Calculated properties

PET-OMat-S (machine-learned potential) gives orthorhombic Sc3CoPd2Ag3Zn3 [Imm2, orthorhombic] a cell volume per atom of 17 Å^3/atom.